Computed values

* hexagonal vanadium disilicide (P6222, No. 180), O trapped at a vacancy of Si: PBEsol on rescaled r2SCAN geometries (remark: not checked against measurements) base-10 logarithm of the number of vacancies per host atom needed to bind half of the oxygen atoms at 100 °C -27.0, base-10 logarithm of the number of vacancies per host atom needed to bind half of the oxygen atoms at 400 °C -15.1, base-10 logarithm of the number of vacancies per host atom needed to bind half of the oxygen atoms at 800 °C -9.5
* Nb2N (P-31m), O trapped at a vacancy of N, the lowest of the inequivalent N sites: r2SCAN+rVV10 on rescaled r2SCAN geometries (remark: not checked against measurements; includes the vacancy's move to another kind of site) base-10 logarithm of the number of vacancies per host atom needed to bind half of the oxygen atoms at 100 °C -23.9, base-10 logarithm of the number of vacancies per host atom needed to bind half of the oxygen atoms at 400 °C -13.4, base-10 logarithm of the number of vacancies per host atom needed to bind half of the oxygen atoms at 800 °C -8.5